Q: What does GGA-PBEsol give for Hf3Mo2CrN6 in P3m1 (-1% strain applied along the [11-20] axis) (remark: not the ground state)?
A: The density of states within about 0.4 eV of the Fermi level is 0.421 states/eV per atom, the spin polarisation near the Fermi level is 6.49 %, the largest spin moment on one atom is 1.597 μB, the energy relative to the unstrained cell is 1.305 meV/atom and the uniaxial stress, positive in tension is -3.660 GPa.

Q: What does GGA-PBEsol give for Li3Ni3AgO8 in R-3m (10 GPa)?
A: The density of states within about 0.4 eV of the Fermi level is 0.523 states/eV per atom, the spin polarisation near the Fermi level is 50.19 % and the largest spin moment on one atom is 0.573 μB.